| Crystal | System | Theory | Remark | Stable charge state at the VBM of amorphous InGaZnO4 [e] | Stable charge state at the CBM of amorphous InGaZnO4 [e] |
|---|---|---|---|---|---|
| Al_Ga with an additional F near the a-SiO2/a-InGaZnO4 interface, model 2 | 4.1 angstroms inside the InGaZnO4 (amorphous) from interface 1 | DFT-r2SCAN | one site in one model; shallow levels aren't counted; includes a wider rearrangement of the stack | 1 | -1 |
| O vacancy decorated with NH near the interface of amorphous Al2O3 on amorphous InGaZnO4 | 1.5 angstroms inside the InGaZnO4 (amorphous) from interface 1 | DFT-HSE06 | one site in one model; shallow levels aren't counted; the passivant doesn't stay bonded at the defect; includes a wider rearrangement of the stack | 4 | 0.00 |